HSE06 hybrid DFT gives trigonal rubidium gallium vanadium fluoride Rb4GaVF12 (space group P-3m1) a theoretical bandgap energy of 2.84 eV.